First-principles data

Task: estimate the r²SCAN+rVV10 result for BiGeTaO$_{6}$ [#113].
Answer: density 8.44 g/cm³, energy above competing phases 147 meV/atom and cohesive energy 5.70 eV/atom

Task: estimate the DFT-PBE result for SrMgGeSe$_{4}$ [#40].
Answer: density 4.18 g/cm³, energy above competing phases -10 meV/atom and cohesive energy 3.56 eV/atom

Task: estimate the r²SCAN+U+rVV10 result for KFeF$_{4}$ [#62].
Answer: density 3.22 g/cm³ and energy above competing phases -8 meV/atom

Q: What does rev-vdW-DF2 give for NaAsSeS [#6]?
A: The density is 3.67 g/cm³ and the energy above competing phases is -14 meV/atom.

Q: What does DFT-r2SCAN give for ZrTiGa [#139]?
A: The density is 6.19 g/cm³, the cohesive energy is 4.93 eV/atom and the states at Fermi level is 0.72 per eV per atom.

Q: What does DFT-r2SCAN give for CaNH [#62]?
A: The density is 2.68 g/cm³, the energy above competing phases is 32 meV/atom and the cohesive energy is 3.96 eV/atom.

Q: What does DFT-r2SCAN give for LaTiTaO$_{6}$ [#5]?
A: The density is 6.66 g/cm³, the energy above competing phases is 23 meV/atom and the cohesive energy is 7.19 eV/atom.

Task: estimate the DFT-PBE result for ScNbNi$_{2}$Si$_{2}$ [#26] (spin-restricted).
Answer: density 6.07 g/cm³, cohesive energy 5.77 eV/atom and states at Fermi level 0.34 per eV per atom